[r2SCAN] MnGa₂PoO₈ (Cmmm): average volume per atom = 10.7 Å3/atom
[r2SCAN] HfCuIn (Cmcm): real permittivity ε′ at 633 nm = 4.5, dielectric loss factor ε″ at 633 nm wavelength = 23
[r2SCAN] half-Heusler HfRhSb: electron band mass = 1.30 m₀
[HSE06] ordered BaTe₀.₂₅Se₀.₂₅S₀.₅ (P2/m): calculated minimum direct energy gap = 2.53 eV, bandgap calculated with spin–orbit coupling (SOC) = 2.35 eV, calculated direct band gap with SOC = 2.35 eV
[r2SCAN] ordered CoGa₀.₂₅Al₀.₇₅ (Pmmm): interband imaginary permittivity ε″ at 0.5 eV = 24, interband imaginary permittivity ε″ at 0.75 eV = 22, interband imaginary permittivity ε″ at 1 eV = 22, interband imaginary permittivity ε″ at 1.25 eV = 21, interband imaginary permittivity ε″ at 1.5 eV = 19, interband imaginary permittivity ε″ at 2 eV = 20
[r2SCAN+U] Mg₃Ni₃PdO₈ (R3̄m): abs(C_Q) for Ni = 2.39 MHz, highest NQR transition frequency for Ni = 1.20 MHz
[r2SCAN] CaPt(BO₃)₂ (R3̄): band gap pressure coefficient = 12.5 meV/GPa, calculated band-gap deformation potential dE_g/d ln V = -1.64 eV, calculated V(∂E_g^dir/∂V) = -1.91 eV, bulk modulus = 131 GPa
[r2SCAN+rVV10] SrCa₂N (R3̄m): ρλ along the worst axis = 109 ×10⁻¹⁶ Ω m²